CrInO3 [R-3, rhombohedral] by r2SCAN+U and HSE06 => strongest infrared line 466 cm-1, strongest infrared line's intensity 1996 km/mol, total infrared intensity 3720 km/mol, highest polar longitudinal frequency 688 cm-1
CrSr2BaO5 [I4/mcm, tetragonal] by r2SCAN+U and HSE06 => strongest infrared line 719 cm-1, strongest infrared line's intensity 1660 km/mol, total infrared intensity 6699 km/mol, highest polar longitudinal frequency 796 cm-1